First-principles data

- beta-Ga2O3 (C2/m, No. 12), vacancy–Ca complex (VGa–CaGa), Ga sites with 4 O at avg. 1.84 Å and 6 O at avg. 2.00 Å, spin moment 2 μB for charge +2 and 1 μB for charge +1, metastable state at charges +2 and +1: DD-r2SCAN (remark: one charge is never the lowest (negative U); the same atoms are lower as another defect; may be a broken-symmetry spin state) transition level above valence band (+2/+1) 0.82 eV, transition level below conduction band (+2/+1) 4.72 eV